DFT results

* In-Ga-Zn oxide (amorphous, 3:1:2 metal atomic ratio), O atom (bonded to 3 Ga; 2.87 Å from the defect) at an O vacancy holding two H (charge 0; as two H on metals; the missing O was bonded to 2 In and 1 Ga; nearest metals Ga at 1.8 Å, In at 2.1 Å, In at 2.4 Å, Ga at 3.4 Å and Zn at 3.5 Å): HSE06 on r2SCAN geometries (remark: such values missed their lab check; a learned potential made the glass) ¹⁷O quadrupole coupling C_Q (eQV_zz/h) 6.33 MHz
* hexagonal GeO₂, V_Ge, charge -1, spin 1/2, about C1 symmetry, nucleus: O with 1 Ge at 1.77 Å, with the most spin: r2SCAN on HSE06 geometries (remark: this charge is never the stable one) electric quadrupole interaction constant eQV_zz/h of O-17 -14.5 MHz, Voronoi atomic spin population ρ 0.944 electrons
* beryllium–rhenium neutral-atom pair in isolation, lowest state found, positive when the dipole vector (− to +) points toward Re: scalar-relativistic r2SCAN dipole moment with the atoms 0.45 Å apart 1.56 D, dipole moment with the atoms 0.5 Å apart 1.75 D, dipole moment with the atoms 0.6 Å apart 2.19 D, dipole moment with the atoms 0.7 Å apart 2.52 D, dipole moment with the atoms 0.8 Å apart 2.67 D, dipole moment with the atoms 0.9 Å apart 2.67 D
* scission of AlH₃* into AlH₂* and H* on γ-TiAl(110) terminated by Al: RPBE//rev-vdW-DF2 (remark: this method puts whole depositions too far uphill) energy of reaction with all species adsorbed separately -0.43 eV
* 6-atom Cu nucleus on a Mo(110) substrate, lowest-energy flat-lying configuration: r2SCAN+rVV10 minimum Cu-Cu interatomic distance in the cluster 2.52 angstrom, shortest bond length to surface Mo 2.44 angstrom, Bader charge transfer from the cluster to the support (positive when the cluster loses electrons) -1.36 e, cluster-projected net spin moment, Hirshfeld scheme 0.0 μB, E_adh (vs. isolated cluster at its as-adsorbed geometry, positive if bound) 14.44 eV
* reactant complex of the gas-phase ligand exchange MoO2Cl2 + Al(N(CH3)2)3 → MoO2(N(CH3)2)Cl + Al(N(CH3)2)2Cl, singlet spin state: PW6B95-D3(BJ)//ωB97X-D3(BJ) (remark: not checked against measurements) 298 K enthalpy referenced to the isolated reactants -134.2 kJ mol⁻¹
* amorphous SiO₂ with 4.1 OH/nm², reaction O-H* + Hf(NMe2)4 → O-Hf(NMe2)3* + HNMe2 (Hf(NMe2)4 = tetrakis(dimethylamido)hafnium) at a full inhibitor layer of butyl(dimethylamino)dimethylsilane (bound by SiMe2(nBu)(NMe2) + H* → SiC6H15* + C2H7N; 2.1 per nm²), 1.45 nm² surface unit cell, gas-phase pressure of 10 Pa: transition-state theory on ωB97M-V//r2SCAN+rVV10 (remark: not checked against measurements; from a constrained structure, not a true saddle; one patch of a glass that a learned potential made; the slab has a lower form; the true top may be higher; with estimated vibrations) log10(net TOF / s⁻¹) at 150 °C, without competing reactions -5.0, log10(net TOF / s⁻¹) at 250 °C, without competing reactions -5.1, log10(net TOF / s⁻¹) at 350 °C, without competing reactions -5.1
* gas-phase reaction TiI4 + HF → TiFI3 + HI: r2SCAN-D4//PBE0-D3(BJ) (remark: not checked against measurements) enthalpy of reaction at 298 K -34.9 kJ mol⁻¹
* potassium–bismuth neutral-atom pair in isolation, lowest-lying state found, measured from the free-atom dissociation limit: scalar-relativistic MP2 (remark: not checked against measurements) interatomic potential at 0.9 Å 301.1 eV, interatomic potential at 1 Å 200.7 eV
* an O vacancy with added H near the interface of amorphous Al2O3 on amorphous SiO2, 1.2 Å into the amorphous Al2O3 from interface 1: HSE06 (remark: one site in one model; a nearby site is lower; a lower state of another sort isn't counted; includes a wider rearrangement of the stack; a lower structure may be missing; the passivant doesn't stay bonded at the defect; not checked against measurements) binding energy of H relative to a free H atom (positive if bound), Fermi level at the VBM of amorphous Al₂O₃ 4.47 eV
* single silicon atom adsorbed on the Pt-terminated (101) facet of I4/mmm-structured Pt₂Si, without reconstruction, thermodynamically most stable termination: r2SCAN (remark: not checked against measurements; this ideal face wouldn't be stable in equilibrium) Vineyard attempt frequency along [010] 3.4 THz, size of the imaginary frequency along the reaction coordinate at the transition state, migration along [010] 2.3 THz
* beta-Ga₂O₃, V_O, O sublattice position coordinated by 4 Ga atoms, mean separation 2.01 Å, total spin magnetization 0 μB (charge state +2), 1 μB (charge state +1), metastable state of the +1 defect: HISS (remark: one charge is never the lowest (negative U); from an extrapolated curve; such values missed their lab check) lattice relaxation energy in charge state +1, starting from the relaxed structure of charge state +2 1.00 eV, Huang–Rhys factor for lattice relaxation after the charge-state change +2 → +1, evaluated in charge state +1 31
* glassy InGaZnO₄, O atom (bonded to 2 Ga and 1 Zn; 3.81 Å from the defect) at interstitial H (charge -1; as a hydroxyl; nearest metals Ga at 2.4 Å, Ga at 2.6 Å, Zn at 2.9 Å, In at 2.9 Å and Zn at 3.0 Å): r2SCAN (remark: such values missed their lab check; a learned potential made the glass; it may ionize in a larger cell; metals trap two of the electrons, and in HSE06 such forms are almost never as stable as charge +1; includes a lasting rearrangement of the glass) ¹⁷O quadrupole coupling C_Q (eQV_zz/h) 3.84 MHz, EFG asymmetry parameter η 0.26
* vacancy-compensated Ni-doped Pca2₁ Hf₀.₅Zr₀.₅O₂, Ni on 6.25% of cation sites and vacancies on 3.12% of O sites, zero external stress, one Hf₁₅Zr₁₅Ni₂O₆₂ SQS supercell, one domain, index 1 for the long axis and 3 for the polar axis, pointing along P relative to fluorite: PBEsol (remark: not checked against measurements) e33 -0.85 C m⁻², e31 -0.82 C m⁻², e32 -1.15 C m⁻², e15 -0.06 C m⁻², e24 0.70 C m⁻²
* interstitial H near the interface of amorphous HfO2 on amorphous InGaZn4O7, 1.1 Å into the amorphous InGaZn4O7 from interface 1, bonded to 1 O at charge +1, bonded to 1 Hf + 1 Zn at charge -1: HISS (remark: one site in one model; shallow levels aren't counted) Fermi-level-independent charge state in the band gap of amorphous InGaZn₄O₇ 1 e
* 4H-SiC(0001), with one F on each top Si atom, etch step (*C)3SiF + H(g) → (*C)2SiHF + *C• (H• breaking the Si-C back bond, from the Si side), 0.98 nm² cell: r2SCAN+rVV10 (remark: on the hexagonally stacked one of this polytype's two terraces) Si-H distance at the transition state (a bond that the reaction forms) 1.58 Å, silicon–carbon separation in the transition state for the bond that breaks 2.17 angstrom
* reaction EtCpH* → (EtCp)* + H* on Si-terminated NiSi2(111), EtCpH: 1-ethylcyclopentadiene: optB88-vdW//rev-vdW-DF2 (remark: not checked against measurements) energy of reaction with all species adsorbed separately 0.15 eV
* an O vacancy near the interface of amorphous Al2O3 on amorphous In3GaZn2O8, 2.1 Å into the amorphous Al2O3 from interface 2, at a site bonded to 2 Al: HSE06 (remark: one site in one model; one charge is only metastable; not converged with the cell's size; a lower structure may be missing; this method missed its lab check; includes rebonding) optical (vertical) transition level ε_opt(+1→+2) with respect to the valence band maximum of amorphous In₃GaZn₂O₈ 0.33 eV, E(q = +2, geometry of q = +1) − E(q = +2, relaxed geometry) 3.57 eV, ΔQ (+2/+1) 18.7 amu^½ Å
* amorphous In-Ga-Zn oxide (In:Ga:Zn = 2:1:1), In atom (bonded to 4 O; to 5 O without the defect; 2.22 Å from the defect) at an O vacancy (charge 0; the missing O was bonded to 3 In and 1 Zn; nearest metals Zn at 1.7 Å, In at 1.8 Å, In at 2.2 Å, In at 2.6 Å and Zn at 3.5 Å): r2SCAN (remark: such values missed their lab check, which had only other elements; a learned potential made the glass) indium-115 quadrupolar coupling C_Q -249 MHz, EFG asymmetry parameter η 0.81
* aqueous [TaO(OH)4(H2O)]⁻, octahedral, singlet: B3LYP-D4/C-PCM with 12 explicit outer waters average Ta=O bond length 1.796 angstrom, average tantalum–hydroxide bond distance 2.024 angstrom, Ta–water bond distance (avg.) 2.396 angstrom, average number of hydrogen bonds donated to outer-sphere water molecules 5, avg. no. of H-bonds accepted from outer H₂O 7
* wet-etch reaction in which aqueous F⁻ breaks the Si-Si bond of silicon modeled as a SiH₂(SiH₃)-SiH₃ cluster, 1 further explicit water, etchant at 1 mol/L, associative path: r2SCAN-D4/SMD//B3LYP-D4 (remark: this method missed its lab check; with so few waters the separated reactants lie too high, so the etchant seems too reactive) relative Gibbs energy of TS4 (hydrogen transfer, 25 °C, separated reactants taken as zero) 49.4 kJ mol⁻¹, ΔG of the product complex vs. separated reactants (25 °C) -49.7 kJ mol⁻¹
* ZrO₂ with the monoclinic P21/c structure and dual cation substitution by Lu (6.25%) and Nb (6.25%), σ = 0, single SQS configuration, Zr₂₈Lu₂Nb₂O₆₄: LDA (remark: not checked against measurements) ΔE vs. Pca2_1 -36.3 meV per formula unit
* rock salt TiC (Fm3̄m, no. 225), after r2SCAN structural relaxation: LAK ρ₀λ product (constant mean free path approximation) 23.0 ×10⁻¹⁶ Ω m²
* single iridium atom on the (100) face of copper: transition-state theory on r2SCAN+rVV10 (remark: this method missed its lab check on barriers) single-path hopping rate in the most favorable direction at 25 °C 3.3e-07 s⁻¹, single-path hopping rate in the most favorable direction at 100 °C 0.0022 s⁻¹, single-path hopping rate in the most favorable direction at 250 °C 48 s⁻¹, single-path hopping rate in the most favorable direction at 400 °C 12000 s⁻¹